Computed values

As7Cu4NP4 (P1) by PET-MAD-S 1.6 (machine-learned potential) -> Hill-averaged shear modulus GH 34.86 GPa, aggregate Young's modulus Y (VRH) 91.35 GPa, highest Γ-point phonon frequency of the simulation cell 661.4 cm⁻¹, alloy formation enthalpy from the I-42d parent compounds CuPN2 and CuPAs2 98.00 meV/atom, Poisson's ratio (Voigt–Reuss–Hill average) 0.310, longitudinal wave velocity of the polycrystalline aggregate 4.954 km/s
Cd4Se2Te3Zn (R3m) by DFT (PBEsol) -> Hill-averaged shear modulus GH 15.77 GPa, aggregate Young's modulus Y (VRH) 42.52 GPa, C11 71.32 GPa, C12 35.08 GPa, C13 32.04 GPa
Cd2Hg2Se2Te3Zn (Cm) by PET-OMAD-S (machine-learned potential) -> Hill-averaged shear modulus GH 15.08 GPa, aggregate Young's modulus Y (VRH) 40.71 GPa, highest Γ-point phonon frequency of the simulation cell 198.8 cm⁻¹, alloy formation enthalpy from the Cm parent compounds Cd3Hg2Se2Te3 and Zn3Hg2Se2Te3 1.794 meV/atom, Poisson's ratio (Voigt–Reuss–Hill average) 0.350, longitudinal wave velocity of the polycrystalline aggregate 3.123 km/s
BaNiSi (P4/nmm) by MACE-MPA-0 (machine-learned potential) -> Hill-averaged shear modulus GH 17.17 GPa, aggregate Young's modulus Y (VRH) 42.89 GPa, C11 86.41 GPa, C12 2.05 GPa, C13 16.13 GPa, C33 32.72 GPa
BaCaO8Y4 (F-43m) by HSE06 hybrid DFT -> Hill-averaged shear modulus GH 42.38 GPa, aggregate Young's modulus Y (VRH) 113.2 GPa, alloy formation enthalpy from the Fd-3m parent compounds BaY2O4 and CaY2O4 10.38 meV/atom, Poisson's ratio (Voigt–Reuss–Hill average) 0.336, longitudinal wave velocity of the polycrystalline aggregate 6.039 km/s, isotropic aggregate VS 3.000 km/s
B4NiPd7 (Cm) by MACE-MPA-0 (machine-learned potential) -> Hill-averaged shear modulus GH 48.90 GPa, aggregate Young's modulus Y (VRH) 134.2 GPa, highest Γ-point phonon frequency of the simulation cell 594.4 cm⁻¹, Poisson's ratio (Voigt–Reuss–Hill average) 0.372, longitudinal wave velocity of the polycrystalline aggregate 5.106 km/s, isotropic aggregate VS 2.305 km/s
Hf2N5TiZr2 (I4mm) by PET-OMat-S (machine-learned potential) -> Hill-averaged shear modulus GH 135.2 GPa, aggregate Young's modulus Y (VRH) 342.8 GPa, C11 424.1 GPa, C12 200.5 GPa, C13 122.5 GPa, C33 476.6 GPa
Pd3Se (I-4) by PET-OMAD-S (machine-learned potential) -> Hill-averaged shear modulus GH 12.55 GPa, aggregate Young's modulus Y (VRH) 36.63 GPa, C11 159.6 GPa, C12 142.5 GPa, C13 145.3 GPa, C33 191.6 GPa
AgCo2 (P-3m1) by MACE-MPA-0 (machine-learned potential) -> Hill-averaged shear modulus GH 56.22 GPa, aggregate Young's modulus Y (VRH) 150.2 GPa, C11 254.3 GPa, C12 131.0 GPa, C13 84.43 GPa, C33 267.7 GPa
Ga2Pt4Sr (P4_2/mnm) by MACE-MPA-0 (machine-learned potential) -> Hill-averaged shear modulus GH 44.28 GPa, aggregate Young's modulus Y (VRH) 119.3 GPa, C11 160.8 GPa, C12 111.5 GPa, C13 106.4 GPa, C33 201.8 GPa
HfPt8 (I4/mmm) by PET-MAD-S 1.6 (machine-learned potential) -> Hill-averaged shear modulus GH 83.85 GPa, aggregate Young's modulus Y (VRH) 222.9 GPa, C11 329.4 GPa, C12 150.9 GPa, C13 173.2 GPa, C33 302.0 GPa
Cd2Pb2S3Te (Cm) by PET-MAD-S 1.6 (machine-learned potential) -> Hill-averaged shear modulus GH 15.46 GPa, aggregate Young's modulus Y (VRH) 42.12 GPa, Poisson's ratio (Voigt–Reuss–Hill average) 0.363, longitudinal wave velocity of the polycrystalline aggregate 3.204 km/s, isotropic aggregate VS 1.487 km/s, Debye temperature from elastic constants 169.1 K
AuCuIn2Te4 (I-4) by DFT (PBEsol) -> Hill-averaged shear modulus GH 18.19 GPa, aggregate Young's modulus Y (VRH) 48.73 GPa, C11 65.33 GPa, C12 43.25 GPa, C13 43.20 GPa
vacancy-ordered double perovskite Cl6Rb2Ti by HSE06 hybrid DFT -> Hill-averaged shear modulus GH 6.00 GPa, aggregate Young's modulus Y (VRH) 15.33 GPa, C11 17.41 GPa, C12 8.43 GPa, C44 7.29 GPa, Poisson's ratio (Voigt–Reuss–Hill average) 0.276
CuAg3Sn2S4Se2 (P1) by PET-OMAD-S (machine-learned potential) -> Hill-averaged shear modulus GH 14.31 GPa, aggregate Young's modulus Y (VRH) 39.64 GPa, highest Γ-point phonon frequency of the simulation cell 350.2 cm⁻¹, alloy formation enthalpy from the Cmc21 parent compounds Ag2SnS2Se and Cu2SnS2Se 2.428 meV/atom, Poisson's ratio (Voigt–Reuss–Hill average) 0.385, longitudinal wave velocity of the polycrystalline aggregate 3.777 km/s
BCa2Rh6 (Fm-3m) by PET-OMAD-S (machine-learned potential) -> Hill-averaged shear modulus GH 69.46 GPa, aggregate Young's modulus Y (VRH) 183.1 GPa, C11 245.5 GPa, C12 128.8 GPa, C44 78.04 GPa, Poisson's ratio (Voigt–Reuss–Hill average) 0.318
Hf2O5SZr2 (P1) by MACE-MPA-0 (machine-learned potential) -> Hill-averaged shear modulus GH 51.52 GPa, aggregate Young's modulus Y (VRH) 135.6 GPa, highest Γ-point phonon frequency of the simulation cell 465.5 cm⁻¹, Poisson's ratio (Voigt–Reuss–Hill average) 0.316, longitudinal wave velocity of the polycrystalline aggregate 5.056 km/s, isotropic aggregate VS 2.622 km/s
AuZn5 (P-62m) by PET-OMat-S (machine-learned potential) -> Hill-averaged shear modulus GH 22.85 GPa, aggregate Young's modulus Y (VRH) 62.24 GPa, C11 147.6 GPa, C12 70.36 GPa, C13 76.99 GPa, C33 66.11 GPa
MgHgZn2Se4 (I-4) by PET-MAD-S 1.6+D3(BJ) (machine-learned potential) -> Hill-averaged shear modulus GH 21.47 GPa, aggregate Young's modulus Y (VRH) 57.04 GPa, C11 74.07 GPa, C12 47.06 GPa, C13 46.82 GPa, C33 70.09 GPa
VMoRu (P4/nmm) by MACE-MPA-0 (machine-learned potential) -> Hill-averaged shear modulus GH 99.24 GPa, aggregate Young's modulus Y (VRH) 267.1 GPa, C11 409.9 GPa, C12 220.1 GPa, C13 226.7 GPa, C33 438.4 GPa
Cd3HgS4 (Amm2) by DFT (PBEsol) -> Hill-averaged shear modulus GH 17.02 GPa, aggregate Young's modulus Y (VRH) 46.73 GPa, Poisson's ratio (Voigt–Reuss–Hill average) 0.373, longitudinal wave velocity of the polycrystalline aggregate 3.895 km/s, isotropic aggregate VS 1.754 km/s, Debye temperature from elastic constants 201.4 K
C4Hf3O2S2Zr5 (Pm) by SevenNet-l3i5 (machine-learned potential) -> Hill-averaged shear modulus GH 74.29 GPa, aggregate Young's modulus Y (VRH) 197.4 GPa, highest Γ-point phonon frequency of the simulation cell 601.5 cm⁻¹, alloy formation enthalpy from the R-3m parent compounds Zr4C2SO and Hf4C2SO 1.702 meV/atom, Poisson's ratio (Voigt–Reuss–Hill average) 0.329, longitudinal wave velocity of the polycrystalline aggregate 5.904 km/s
SnY (P2_1/m) by MACE-MPA-0 (machine-learned potential) -> Hill-averaged shear modulus GH 39.18 GPa, aggregate Young's modulus Y (VRH) 97.65 GPa, Poisson's ratio (Voigt–Reuss–Hill average) 0.246, longitudinal wave velocity of the polycrystalline aggregate 4.320 km/s, isotropic aggregate VS 2.507 km/s, Debye temperature from elastic constants 273.9 K
As2Au3La (P-1) by PET-OMAD-S (machine-learned potential) -> Hill-averaged shear modulus GH 22.07 GPa, aggregate Young's modulus Y (VRH) 60.53 GPa, Poisson's ratio (Voigt–Reuss–Hill average) 0.371, longitudinal wave velocity of the polycrystalline aggregate 3.044 km/s, isotropic aggregate VS 1.378 km/s, Debye temperature from elastic constants 167.8 K
Au2CaMg4 (P4_2/mnm) by PET-MAD-S 1.6 (machine-learned potential) -> Hill-averaged shear modulus GH 22.82 GPa, aggregate Young's modulus Y (VRH) 60.51 GPa, C11 73.97 GPa, C12 42.08 GPa, C13 52.10 GPa, C33 87.76 GPa
BaO8P2Se (C2/m) by r2SCAN meta-GGA -> Hill-averaged shear modulus GH 40.30 GPa, aggregate Young's modulus Y (VRH) 100.7 GPa, Poisson's ratio (Voigt–Reuss–Hill average) 0.249, longitudinal wave velocity of the polycrystalline aggregate 5.449 km/s, isotropic aggregate VS 3.150 km/s, Debye temperature from elastic constants 433.6 K
VFeGa (I4mm) by MACE-MPA-0 (machine-learned potential) -> Hill-averaged shear modulus GH 64.80 GPa, aggregate Young's modulus Y (VRH) 168.1 GPa, C11 170.0 GPa, C12 110.2 GPa, C13 119.0 GPa, C33 225.0 GPa
Lu4O7S (Cm) by HSE06 hybrid DFT -> Hill-averaged shear modulus GH 49.16 GPa, aggregate Young's modulus Y (VRH) 128.8 GPa, alloy formation enthalpy from the C2/m parent compounds LuO2 and LuS2 210.8 meV/atom, Poisson's ratio (Voigt–Reuss–Hill average) 0.310, longitudinal wave velocity of the polycrystalline aggregate 4.547 km/s, isotropic aggregate VS 2.384 km/s
IO2PbSb (Cmcm) by PBE0 -> Hill-averaged shear modulus GH 23.82 GPa, aggregate Young's modulus Y (VRH) 60.80 GPa, Poisson's ratio (Voigt–Reuss–Hill average) 0.276, longitudinal wave velocity of the polycrystalline aggregate 3.245 km/s, isotropic aggregate VS 1.805 km/s, Debye temperature from elastic constants 213.1 K
In3PtSc4 (P4/mmm) by MACE-MPA-0 (machine-learned potential) -> Hill-averaged shear modulus GH 31.05 GPa, aggregate Young's modulus Y (VRH) 80.71 GPa, C11 100.5 GPa, C12 39.86 GPa, C13 60.72 GPa, C33 80.68 GPa
Sn2STe (Pmc21) by DFT (PBEsol) -> Hill-averaged shear modulus GH 19.54 GPa, aggregate Young's modulus Y (VRH) 48.92 GPa, Poisson's ratio (Voigt–Reuss–Hill average) 0.252, longitudinal wave velocity of the polycrystalline aggregate 3.156 km/s, isotropic aggregate VS 1.819 km/s, Debye temperature from elastic constants 198.2 K
AuGaS2 (R-3m) by SevenNet-0 (machine-learned potential) -> Hill-averaged shear modulus GH 18.97 GPa, aggregate Young's modulus Y (VRH) 51.33 GPa, C11 68.79 GPa, C12 23.86 GPa, C13 46.67 GPa, C33 257.2 GPa